First-principles data

LDA run on BiTaBr8 (space group #10) (remark: doubtful: it includes the strain energy of another functional's geometry) finished: formation energy = -1.06 eV per atom
optB88-vdW run on CdSbTe3 (space group C2/m) finished: formation energy = -0.02 eV per atom
rev-vdW-DF2 run on YSc2B2N5 (space group #71) (remark: doubtful: it includes the strain energy of another functional's geometry) finished: formation energy = -0.58 eV per atom
PET-MAD-S 1.6 (machine-learned potential) run on Cs2TlLaCl6 (space group #225) finished: formation energy = -2.26 eV per atom
LDA run on calcium dicarbide (space group #2), starting from P-1 structure 1 finished: formation energy = 0.10 eV per atom; vs experimental value: CaC2 (C11, I4/mmm): formation enthalpy = -59.8 kJ/mol, or -0.207 eV/atom (298 K)
MACE-MPA-0 (machine-learned potential) run on PdPtGe2 (space group #99), initialized in orthorhombic Pmm2 finished: formation energy = -0.38 eV per atom
PBE run on In3P2As (space group #119) finished: formation energy = -0.25 eV per atom
MACE-MPA-0+D3(BJ) (machine-learned potential) run on LiInSn2O6 (space group Pmm2) finished: formation energy = -1.71 eV per atom
SevenNet-0 (machine-learned potential) run on beta-divanadium nitride finished: formation energy = -1.00 eV per atom; vs experimental value: formation enthalpy = -264.5 kJ/mol (298 K)
PET-OMat-S (machine-learned potential) run on Nb3V2N5 (space group #139) finished: formation energy = -0.95 eV per atom
PBE+D3(BJ) run on BiSb3STe2Se3 (space group #8) finished: formation energy = -0.19 eV per atom
PBEsol run on B4SbP3 (space group #215) finished: formation energy = -0.13 eV per atom
r2SCAN+rVV10 run on cubic palladium diselenide, input geometry: Pbca finished: formation energy = -0.30 eV per atom
PBE+U run on SrScFe2O5 (space group #51) finished: formation energy = -2.49 eV per atom
SevenNet-l3i5 (machine-learned potential) run on Mg2ZnO3 (space group #164) finished: formation energy = -2.23 eV per atom
PBEsol run on B3N2P (space group P3m1) finished: formation energy = -0.62 eV per atom
r2SCAN run on lutetium orthoniobate (space group #13) (remark: doubtful: it includes the strain energy of another functional's geometry) finished: formation energy = -3.54 eV per atom
revTPSS run on 6H-germanium carbide, P63mc starting geometry (remark: doubtful: it includes the strain energy of another functional's geometry) finished: formation energy = 0.28 eV per atom
SevenNet-0 (machine-learned potential) run on ScLuO3 (space group #156) finished: formation energy = -3.55 eV per atom
r2SCAN run on Mo6TlS8 (space group R-3) finished: formation energy = -0.78 eV per atom
PBE run on Ag2PbGeS4 (space group C2/m) finished: formation energy = -0.15 eV per atom; vs experimental value: Ag2PbGeS4 (phase not stated): formation enthalpy = -303.6 kJ/mol (298 K, saturated solid solution based on the compound, extrapolated from 240-290 C, EMF)
MACE-MPA-0 (machine-learned potential) run on Pd3Ni5 (space group P2/m) finished: formation energy = 0.05 eV per atom
PBE run on Mn4Co8AlSi3 (space group R-3m) finished: formation energy = -0.43 eV per atom
optB88-vdW run on W2S3Te (space group #156) (remark: doubtful: it includes the strain energy of another functional's geometry) finished: formation energy = -0.67 eV per atom